Calculated properties

skutterudite CoAs3 in Im-3; B3LYP; computed smallest direct band-gap energy Eg,dir 0.67 eV; vs lab value: band gap = 0.18 eV (skutterudite, polycrystal, hot-pressed, resistivity)